{"compound": "a-Sc₀.₇Si₀.₃ON₀.₄₃/GaN gate stack", "method": "r²SCAN with hybrid band edges", "remark": "a learned potential made the glass; this method failed a lab check: barrier for electrons", "conduction band offset (CBO, Sc0.7Si0.3ON0.43 relative to GaN) [eV]": 1.73}
{"compound": "ScRe2 on 6H-SiC(0001)", "method": "DFT-r2SCAN", "interfacial energy [J m-2]": 0.98}
{"compound": "AlGaN₂(0001) with a NbPd₃ overlayer", "method": "DFT-r2SCAN", "interfacial energy [J m-2]": 1.43}
{"compound": "La on diamond(001)", "method": "r²SCAN with HSE06 band edges", "remark": "this method failed its lab check", "Schottky barrier Φ_n [eV]": 4.37, "Schottky barrier Φ_p [eV]": 0.93}
{"compound": "Y(0001) on top of LaOBr(001) (matlockite type)", "method": "r²SCAN+rVV10", "remark": "this method failed a lab check: a work of adhesion's change between two substrates", "separation work [J m-2]": 0.63, "work of adhesion (limited to the metal's work of cohesion) [J m-2]": 0.63, "Young's contact angle [deg]": 119}
{"compound": "HfW2 on AlN(0001)", "method": "r²SCAN with HSE06 band edges", "remark": "this method failed its lab check", "Schottky barrier Φ_n [eV]": 3.08, "Schottky barrier Φ_p [eV]": 2.53}
{"compound": "rhombohedral NaHF₂(011̄2)/tetragonal BaTiO₃(110)", "method": "r²SCAN+rVV10", "ideal work of separation (W_sep) [J m-2]": 0.81, "minimum interfacial distance [Å]": 2.13, "interface dipole Δ [eV]": -1.51}
{"compound": "hexagonal GaN(112̄0)/HfO₂(011) (Pbca)", "method": "r²SCAN+rVV10", "ideal work of separation (W_sep) [J m-2]": 1.60, "minimum interfacial distance [Å]": 1.88, "interface dipole Δ [eV]": 0.62}